Calculated properties

Within DFT-HSE06, the point defect Hf_Mg in periclase (MgO) (defect charge +1, spin magnetic moment 1 μ_B) is found to have an on-site force constant of Hf (softest direction) of 24.1 eV/Å², an on-site force constant of Hf (intermediate direction) of 25.8 eV/Å² and an on-site force constant of Hf (stiffest direction) of 25.8 eV/Å².